First-principles data

ZrCp(NMe2)3 adsorbed on bare monoclinic HfO2(001), undissociated, 0.95 molecules/nm²; ωB97M-V//r²SCAN+rVV10 (remark: not checked against measurements; partly dissociated, with a bond stretched by over 18%; the surface is metastable, as it has a lower form; a bond of the surface opens); electronic adsorption energy ΔE_ads, exothermic negative: -4.63 eV
Ru(C2H5)Cp(CO)2 adsorbed on Ru(10-15) precovered with 8.9 O per nm², in-plane cell area 1.69 nm²; RPBE//rev-vdW-DF2 (remark: the same calculation in rev-vdW-DF2 missed its lab check on clean surfaces; the layer rearranges into a higher form than its reference, and a lower one may exist; the layer has a lower arrangement that the search missed; the search may have missed a lower arrangement of the layer); adsorbate binding energy (negative = attractive): -0.10 eV
Co(CO)4 adsorbed on Co/Si-terminated CoSi(100) precovered with 3.4 CO per nm², 1.17 nm² cell; rev-vdW-DF2 (remark: this method missed its lab check on clean surfaces; it may split as it lands); adsorbate binding energy (negative = attractive): -2.72 eV
GaMe3 adsorbed on bare α-Al2O3(1-102), undissociated, 0.82 molecules/nm²; ωB97M-V//r²SCAN+rVV10 (remark: not checked against measurements); electronic adsorption energy ΔE_ads, exothermic negative: -1.85 eV
SiHF3 adsorbate on the Si termination of HfSi(210) (axis convention b < c < a); rev-vdW-DF2 (remark: this method missed its lab check; some starts fell apart, so it may be short-lived); adsorbate binding energy (negative = attractive): -1.04 eV; formation energy w.r.t. HF(g) + SiH4(g) + H2(g): -4.95 eV
SiH2(NEt2)2 adsorbed on bare Cu2O(111), undissociated, 0.81 molecules/nm²; r²SCAN+rVV10 (remark: not checked against measurements; at best metastable, as a reacted form is lower in r2SCAN+rVV10); electronic adsorption energy ΔE_ads, exothermic negative: -1.92 eV
N2/Si(100)-(2×1)-F (one F bonded to each dimer atom), undissociated, 0.85 molecules/nm²; ωB97M-V//r²SCAN+rVV10 (remark: not checked against measurements); electronic adsorption energy ΔE_ads, exothermic negative: -0.19 eV
Al(CH2CHCH2)Cl2 on Al-terminated Ni2Al3(10-11); RPBE//rev-vdW-DF2 (remark: the same calculation in rev-vdW-DF2 missed its lab check); adsorbate binding energy (negative = attractive): -1.60 eV; formation energy referenced to solid Al and gas-phase CH4, HCl and H2: 0.04 eV
Rh(acac)3 adsorbed on Rh(211) precovered with 5.6 NH per nm², 1.78 nm² cell, acac: acetylacetonate; rev-vdW-DF2 (remark: this method missed its lab check on clean surfaces); adsorbate binding energy (negative = attractive): -1.36 eV
clean NiO(100) with adsorbed CH4, undissociated, 0.73 molecules/nm²; r²SCAN+rVV10 (remark: not checked against measurements; no Hubbard U); electronic adsorption energy ΔE_ads, exothermic negative: -0.26 eV
BH3 on O-precovered Mo(110) (10.7 O/nm²), in-plane cell area 1.12 nm²; RPBE//rev-vdW-DF2 (remark: the same calculation in rev-vdW-DF2 missed its lab check on clean surfaces; the layer rearranges into a higher form than its reference, and a lower one may exist; the layer has a lower arrangement that the search missed); adsorbate binding energy (negative = attractive): -1.64 eV; adsorption energy relative to that on the clean surface (positive = destabilized): 0.80 eV
(CH3)3CNH2 adsorbed on Ir(111) with a precoverage of 7.8 CO nm⁻², in-plane cell area 1.03 nm²; optB88-vdW//rev-vdW-DF2 (remark: the same calculation in rev-vdW-DF2 missed its lab check on clean surfaces; the layer rearranges into a higher form than its reference, and a lower one may exist); adsorbate binding energy (negative = attractive): -0.94 eV; adsorption energy relative to that on the clean surface (positive = destabilized): 0.68 eV
CF2 adsorbate on a GaN(10-10) slab whose top Ga each carry one F and whose top N each carry one H, undissociated, 1.01 molecules/nm²; RPBE-D3//r²SCAN+rVV10 (remark: not checked against measurements; at best metastable, as a reacted form is lower in r2SCAN+rVV10; a bond of the surface opens); electronic adsorption energy ΔE_ads, exothermic negative: -0.55 eV
CH3NCCH2 on the (001) face of Al/Cu-terminated η2-CuAl in the b < c < a setting; optB88-vdW//rev-vdW-DF2 (remark: the same calculation in rev-vdW-DF2 missed its lab check); adsorbate binding energy (negative = attractive): -2.91 eV; formation energy w.r.t. CH4(g) + NH3(g) + H2(g): 2.12 eV
OH adsorbate on a bare m-WO3(001) slab, undissociated, 0.92 molecules/nm²; r²SCAN+rVV10 (remark: not checked against measurements); electronic adsorption energy ΔE_ads, exothermic negative: -1.07 eV
ZnEt2 adsorbed on bare IrO2(110), coverage 0.83 per nm², intact; rev-vdW-DF2 (remark: the same calculation in r2SCAN+rVV10 missed its lab check; the thin slab distorts; at best metastable, as a reacted form is lower in r2SCAN+rVV10); electronic adsorption energy ΔE_ads, exothermic negative: -1.90 eV
GaEt3 adsorbed on Ge(100)-(2×1), with one OH and one H on each dimer, and every OH on the same side of the row, undissociated, 0.78 molecules/nm²; HSE06-D3//r²SCAN+rVV10 (remark: not checked against measurements; at best metastable, as a reacted form is lower in r2SCAN+rVV10); electronic adsorption energy ΔE_ads, exothermic negative: -1.20 eV
SiH(NMe2)3 adsorbed on W(110), with half a layer of O in threefold hollows (2×1), undissociated, 0.88 molecules/nm²; vdW-DF2 (remark: not checked against measurements; at best metastable, as a reacted form is lower in r2SCAN+rVV10); electronic adsorption energy ΔE_ads, exothermic negative: -0.25 eV
TaBr5* on Al-terminated Al3Ta(110) precovered by CH3CH(CH2)CH3* at 3.6 nm⁻², in-plane cell area 1.4 nm²; RPBE//rev-vdW-DF2 (remark: the same calculation in rev-vdW-DF2 missed its lab check on clean surfaces); adsorbate binding energy (negative = attractive): 1.15 eV
HfCp(NMe2)3 adsorbed on bare β-Mo2N(001), undissociated, 0.69 molecules/nm²; rev-vdW-DF2 (remark: the same calculation in r2SCAN+rVV10 missed its lab check; partly dissociated, with a bond stretched by over 18%; the surface is metastable, as it has a lower form); electronic adsorption energy ΔE_ads, exothermic negative: -3.37 eV
Al(C2H5)Br2 on aluminum-terminated D0₂₃-structured ZrAl3(110); RPBE//rev-vdW-DF2 (remark: the same calculation in rev-vdW-DF2 missed its lab check); adsorbate binding energy (negative = attractive): -1.09 eV; formation energy referenced to solid Al and gas-phase HBr, CH4 and H2: -1.59 eV
Si2Cl6* on Si-terminated NiSi2(111) precovered by PF3* at 1.7 nm⁻², in-plane cell area 1.15 nm²; rev-vdW-DF2 (remark: this method missed its lab check on clean surfaces); adsorbate binding energy (negative = attractive): -0.60 eV; adsorption energy relative to that on the clean surface (positive = destabilized): -0.11 eV
atomic I adsorbed on Ru/Si-terminated CsCl-type RuSi(110) precovered with 5.1 I per nm², in-plane cell area 0.97 nm²; rev-vdW-DF2 (remark: this method missed its lab check on clean surfaces); adsorbate binding energy (negative = attractive): -1.98 eV; adsorption energy relative to that on the clean surface (positive = destabilized): 0.74 eV
MoF5 adsorbed on the silicon-terminated (112) face of tetragonal MoSi2 already covered with 6.5 chlorine atoms per square nanometer, in-plane cell area 1.24 nm²; optB88-vdW//rev-vdW-DF2 (remark: the same calculation in rev-vdW-DF2 missed its lab check on clean surfaces; the surface itself rearranges; the layer rearranges into a higher form than its reference, and a lower one may exist; may include a further rebuilding of the surface); adsorbate binding energy (negative = attractive): -1.36 eV
AlEt3 adsorbed on hydroxylated bixbyite Y2O3(111), with 3.1 bridging OH per nm², undissociated, 0.52 molecules/nm²; r²SCAN+rVV10 (remark: not checked against measurements; counts from the monomer, though the vapour can be largely dimers); electronic adsorption energy ΔE_ads, exothermic negative: -2.91 eV
EtSH adsorbed on Cu(100), with half a layer of Cl in fourfold hollows (c(2×2)), undissociated, 0.99 molecules/nm²; rev-vdW-DF2 (remark: not checked against measurements); electronic adsorption energy ΔE_ads, exothermic negative: -0.29 eV
hydroxylated rutile SnO2(110) with 4.7 terminal OH and 4.7 bridging OH per nm², with N2O adsorbed, undissociated, 0.78 molecules/nm²; ωB97M-V//r²SCAN+rVV10 (remark: not checked against measurements; depends on the slab's thickness); electronic adsorption energy ΔE_ads, exothermic negative: -0.30 eV
AlH(CH3)2 adsorbed on the mixed aluminum/nickel-terminated (110) face of NiAl already covered with 5.3 CH3 species per square nanometer, in-plane cell area 0.94 nm²; rev-vdW-DF2 (remark: this method missed its lab check on clean surfaces); adsorbate binding energy (negative = attractive): -1.96 eV; adsorption energy relative to that on the clean surface (positive = destabilized): -0.17 eV
EtSH adsorbed on bare WC(0001), ending in W, undissociated, 1.14 molecules/nm²; r²SCAN+rVV10 (remark: this method missed its lab check; at best metastable, as a reacted form is lower in r2SCAN+rVV10); electronic adsorption energy ΔE_ads, exothermic negative: -1.90 eV
SiMe3(NHSiMe3) adsorbed on hydroxylated wurtzite ZnO(0001), with 5.6 bridging OH per nm², coverage 0.92 per nm², intact; rev-vdW-DF2//r²SCAN+rVV10 (remark: not checked against measurements; the slab has an unscreened polarization field; a bond of the surface opens); electronic adsorption energy ΔE_ads, exothermic negative: -0.83 eV
OH adsorbed on hydroxylated monoclinic ZrO2(001), with 7.5 bridging OH per nm², undissociated, 0.93 molecules/nm²; r²SCAN+rVV10 (remark: not checked against measurements); electronic adsorption energy ΔE_ads, exothermic negative: -1.43 eV
trisilylamine adsorbed on fluorinated anatase TiO2(101), with 5.2 terminal F and 5.2 bridging F per nm², undissociated, 0.86 molecules/nm²; RPBE-D3//r²SCAN+rVV10 (remark: not checked against measurements; the gap nearly closes, so it's sensitive to the cell and method; at best metastable, as a reacted form is lower in r2SCAN+rVV10); electronic adsorption energy ΔE_ads, exothermic negative: -0.43 eV